First-principles data

We ran r²SCAN+rVV10 on non-crystalline Si0.57B0.23La0.2O1.785 (remark: a learned potential made the glass) and found that its harmonic vibrational heat capacity per unit mass at 100 K is 0.232 kJ/(kg K), its harmonic vibrational heat capacity per unit mass at 150 K is 0.341 kJ/(kg K), its harmonic vibrational heat capacity per unit mass at 200 K is 0.431 kJ/(kg K), its harmonic vibrational heat capacity per unit mass at 250 K is 0.506 kJ/(kg K), its harmonic vibrational heat capacity per unit mass at room temperature is 0.569 kJ/(kg K) and its harmonic vibrational heat capacity per unit mass at 400 K is 0.665 kJ/(kg K).

When non-crystalline Hf0.6La0.3Si0.1O1.85 is calculated with r²SCAN+rVV10 (remark: a learned potential made the glass), the Cahill minimum lattice thermal conductivity at room temperature is 0.83 W m⁻¹ K⁻¹, the κ_min (Cahill-Pohl, high-T limit) is 0.91 W m⁻¹ K⁻¹, the longitudinal sound velocity is 4.61 km/s and the shear sound velocity is 2.37 km/s.

We ran r²SCAN on a-Ti33Zr67 (remark: a learned potential made the glass; some cells are partly ordered; this method failed its lab check) and found that its total thermal conductivity κ_tot at 600 K is 10.5 W m⁻¹ K⁻¹.

When non-crystalline Nb0.53Ta0.47O2.5 is calculated with r²SCAN+rVV10 (remark: a learned potential made the glass; the cells have voids), the harmonic vibrational heat capacity per unit mass at 100 K is 0.158 kJ/(kg K), the harmonic vibrational heat capacity per unit mass at 150 K is 0.234 kJ/(kg K), the harmonic vibrational heat capacity per unit mass at 200 K is 0.292 kJ/(kg K), the harmonic vibrational heat capacity per unit mass at 250 K is 0.337 kJ/(kg K), the harmonic vibrational heat capacity per unit mass at room temperature is 0.370 kJ/(kg K) and the harmonic vibrational heat capacity per unit mass at 400 K is 0.414 kJ/(kg K).

We ran r²SCAN+rVV10 on non-crystalline Zn0.52Si0.3W0.18O1.66 (remark: a learned potential made the glass; this method failed its lab check; its conductivities tend to be low) and found that its k_AF (T = 100 K) is 0.351 W m⁻¹ K⁻¹, its k_AF (T = 150 K) is 0.445 W m⁻¹ K⁻¹, its k_AF (T = 200 K) is 0.503 W m⁻¹ K⁻¹, its k_AF (T = 250 K) is 0.544 W m⁻¹ K⁻¹, its k_AF (T = 400 K) is 0.615 W m⁻¹ K⁻¹ and its k_AF (T = 500 K) is 0.640 W m⁻¹ K⁻¹.

When non-crystalline Si0.65Al0.23Ba0.12OxNy (N/(N+O) = 0.19) is calculated with r²SCAN+rVV10 (remark: a learned potential made the glass; this method failed its lab check; its conductivities tend to be low), the k_AF (T = 100 K) is 0.403 W m⁻¹ K⁻¹, the k_AF (T = 150 K) is 0.587 W m⁻¹ K⁻¹, the k_AF (T = 200 K) is 0.719 W m⁻¹ K⁻¹, the k_AF (T = 250 K) is 0.814 W m⁻¹ K⁻¹, the k_AF (T = 400 K) is 0.982 W m⁻¹ K⁻¹ and the k_AF (T = 500 K) is 1.04 W m⁻¹ K⁻¹.

When non-crystalline Si0.65Ba0.35OxNy (N/(N+O) = 0.55) is calculated with r²SCAN+rVV10 (remark: a learned potential made the glass; this method failed its lab check; its conductivities tend to be low), the k_AF (T = 600 K) is 0.704 W m⁻¹ K⁻¹.

We ran r²SCAN+rVV10 on non-crystalline Sc0.5Ta0.5O2 (remark: a learned potential made the glass) and found that its harmonic vibrational heat capacity per unit mass at 500 K is 0.457 kJ/(kg K) and its harmonic vibrational heat capacity per unit mass at 600 K is 0.473 kJ/(kg K).

We ran r²SCAN on a C interstitial defect in non-crystalline O0.6667Zr0.3333 (site-averaged, E_F at VBM, referenced to graphite) (remark: the same calculation in HSE06 failed its lab check; a learned potential made the glass) and found that its E_f (q = -2) is 10.01 eV, its E_f (q = -3) is 13.80 eV and its E_f (q = -4) is 16.43 eV.

We ran r²SCAN+rVV10 on non-crystalline Al0.37Ta0.35Hf0.28O1.99 (remark: a learned potential made the glass) and found that its Cahill minimum lattice thermal conductivity at room temperature is 0.92 W m⁻¹ K⁻¹, its κ_min (Cahill-Pohl, high-T limit) is 1.0 W m⁻¹ K⁻¹, its longitudinal sound velocity is 4.82 km/s and its shear sound velocity is 2.56 km/s.

When non-crystalline B26Co28Fe29P17 is calculated with r²SCAN (remark: a learned potential made the glass), the specific mass is 6.88 g/cm3.

When non-crystalline Hf0.71Zr0.11Lu0.1Al0.08O1.91 is calculated with r²SCAN+rVV10 (remark: a learned potential made the glass), the Cahill minimum lattice thermal conductivity at room temperature is 0.91 W m⁻¹ K⁻¹, the κ_min (Cahill-Pohl, high-T limit) is 1.0 W m⁻¹ K⁻¹, the longitudinal sound velocity is 4.75 km/s and the shear sound velocity is 2.50 km/s.

When non-crystalline Si0.53Ta0.41Ti0.06OxNy (N/(N+O) = 0.09) is calculated with a learned potential, the specific mass is 4.310 g/cm3, the number density is 64.422 atoms/nm³ and the mean cationic coordination number is 4.511.

We ran HSE on interstitial O in non-crystalline O0.75W0.25 (mean of the individual site values) (remark: this method failed its lab check; a learned potential made the glass) and found that its U_eff (q = 0) is 0.58 eV and its U_eff (q = -1) is -1.19 eV.

We ran r²SCAN+rVV10 on non-crystalline In0.75Zn0.13Ge0.12O1.495 (remark: a learned potential made the glass; this method failed its lab check; its conductivities tend to be low) and found that its k_AF (T = 100 K) is 0.432 W m⁻¹ K⁻¹, its k_AF (T = 150 K) is 0.561 W m⁻¹ K⁻¹, its k_AF (T = 200 K) is 0.648 W m⁻¹ K⁻¹, its k_AF (T = 250 K) is 0.706 W m⁻¹ K⁻¹, its k_AF (T = 400 K) is 0.793 W m⁻¹ K⁻¹ and its k_AF (T = 500 K) is 0.818 W m⁻¹ K⁻¹.

When amorphous Hf67Si26Zr7 oxide is calculated with r²SCAN+rVV10 (remark: a learned potential made the glass; this method failed its lab check; its conductivities tend to be low), the k_AF (T = 600 K) is 0.832 W m⁻¹ K⁻¹.